1. bare Co(0001) substrate, ordered monolayer of the thiol C12H10S (R-SH → RS* + ½ H2, R = biphenyl-4-yl), 4.76 molecules per nm², 2 per cell: rev-vdW-DF2 (remark: not checked against measurements; uncertain by about 0.2 μB) m_spin(coated FM slab) − m_spin(uncoated FM slab) -0.5 μB per molecule
2. bare Ni(111) substrate, ordered monolayer of the phosphonic acid C2H7O3P (R-PO(OH)2 → RPO3H* + ½ H2, R = ethyl), 3.21 molecules per nm², 1 per cell: r²SCAN+rVV10 on rev-vdW-DF2 geometries (remark: not checked against measurements; uncertain by about 0.2 μB) m_spin(coated FM slab) − m_spin(uncoated FM slab) 0.2 μB per molecule